Computed values

We ran LDA on MoRe3S4Te4 (R3m) (remark: doubtful) and found that its density of states within about 0.4 eV of the Fermi level is 0.241 states/eV per atom.
We ran PBE on γ′-AlCo₃ and found that its formation energy is -0.18 eV/atom.
We ran HSE06@PBE on ordered Ge₀.₅Si₀.₅O₂ (Cmmm, no. 65) (at 3 GPa) and found that its calculated smallest direct gap is 5.294 eV.
We ran HSE06 on AuGaAsCl (I2₁2₁2₁, no. 24) and found that its calculated band gap is 1.09 eV.
When ordered AlSe₀.₅S₀.₅ (R3m, no. 160) is calculated with r²SCAN+rVV10, the volume is 23.3 Å³/atom.
When CdMnTe₂ (Cm, no. 8) (-1.5% uniaxial strain along [010]) is calculated with PBEsol, the lattice constant a is 7.728 Å, the lattice constant b is 4.433 Å, the lattice constant c is 7.769 Å, the density is 5.604 g/cm³, the mean distance to the nearest neighbour is 2.695 Å and the shortest distance from Cd to its first shell of neighbours is 2.777 Å.
We ran PBEsol on YCu (Pm3̄m, no. 221) (at 2 GPa) and found that its lattice constant a is 3.397 Å, its density is 6.458 g/cm³, its mean distance to the nearest neighbour is 2.942 Å, its shortest distance from Cu to its first shell of neighbours is 2.942 Å, its longest distance from Cu to its first shell of neighbours is 2.942 Å and its change in volume is -2.404 %. Experimentally, YCu (CsCl type, Pm-3m) at ambient pressure has a = 3.477 Å.
When ZrSn₃S₈ (R3̄m, no. 166) (+1.6% uniaxial strain along [0001]) is calculated with HSE03, the calculated band gap is 1.27 eV.
We ran LDA on MoNbS₄ (P6̄m2, no. 187) (+1.2% biaxial strain in the (0001) plane) and found that its volume is 17.9 Å³/atom.
We ran PET-MAD-S 1.6 (machine-learned potential) on W₂MoO₉ (Cmmm, no. 65) and found that its bulk modulus is 167 GPa.
When Ge₂Al₂O₅ (P3̄m1, no. 164) is calculated with r²SCAN+rVV10, the volume is 10.8 Å³/atom.
We ran GFN1-xTB (tight binding) on SnBi₄Te₇ (P3̄m1, no. 164) (+3.6% biaxial strain in the (0001) plane) and found that its volume is 29.9 Å³/atom.